Calculated properties

hydroxyl-covered monoclinic HfO2(-111) with OH densities of 2.3 nm⁻² (terminal) and 2.3 nm⁻² (bridging), surface O atom (bonded to Hf, and to Hf of the adsorbate; accepting an H bond from O; 0.1 Å above the adsorbate-free surface's top heavy atom) beside the adsorbed product of the step O-Hf(MeCp)2(OMe)* + H2O → O-Hf(MeCp)2(OH)* + MeOH (earlier: Hf(MeCp)2Me(OMe) binds at O-H and loses Me as CH4), coverage 0.76 × 10¹⁴ cm⁻² | r2SCAN+rVV10 (remark: the product may have lower forms) | bond length O-Hf: 2.02 Å | bond length O-Hf (to the adsorbate): 1.94 Å | hydrogen-bond length from H to its acceptor (accepted from O): 2.02 Å